Computed values

PBEsol at r2SCAN's lattice predicts that interstitial B in zinc-blende SiGe (F-43m) (an ordered alloy, charge +1, C3v symmetry) (remark: the structure may be metastable in r2SCAN; further local modes may be missing) has a bond length B-Si (at the defect, 64-site cell, one k-point) of 2.042 Å.
RPBE at r2SCAN's lattice gives the B interstitial in diamond cubic elemental silicon (C3v-symmetric defect, net charge +1) a bond length B-Si (the shortest at the defect, 64-site cell, one k-point) of 2.044 Å.